Simulation summary

zincblende AlP (space group F-43m), Ge substituting for P (Ge_{P}), substituted fraction x = 1/16
functional: PBE+D3
theoretical largest energy gap near the Fermi level: 1.212 eV
theoretical HOMO-LUMO gap: 0.000 eV
measured: undoped AlP (F-43m): band gap = 2.5 eV (0 K)